HSE06 predicts that the magnesium lead tin selenide MgPb2Sn2Se5 [No. 44] has a mean atomic volume of 27 Å³ per atom. PBEsol predicts that ZrNbRu2 intermetallic [No. 225] has a mean atomic volume of 16 Å³ per atom. SOGGA gives TaMoRuRh5 intermetallic [No. 38] a mean atomic volume of 14 Å³ per atom. SevenNet-0 (machine-learned potential) gives Ni8Te [I4/mmm] a mean atomic volume of 12 Å³ per atom. rVV10 predicts that the tantalum niobium tin telluride TaNbSnTe6 [No. 8] has a mean atomic volume of 30 Å³ per atom. HSE06 predicts that Ti3Ge [Cmcm] has a mean atomic volume of 16 Å³ per atom. MACE-MPA-0 (machine-learned potential) gives the cesium technetium oxide Cs3TcO4 [No. 121] a mean atomic volume of 26 Å³ per atom. MACE-MPA-0 (machine-learned potential) gives Ru2NiGeSi2 [P4/mmm] a mean atomic volume of 13 Å³ per atom. r2SCAN predicts that PtBiSb [P213] has a mean atomic volume of 24 Å³ per atom. BEEF-vdW predicts that Nb3VCu8 intermetallic [No. 12] has a mean atomic volume of 14 Å³ per atom. PBEsol gives ordered Sc3Cu2Al0.5In0.5 [No. 139] a mean atomic volume of 18 Å³ per atom. r2SCAN predicts that the rubidium silver gold selenide RbAgAu2Se2 [No. 12] has a mean atomic volume of 30 Å³ per atom.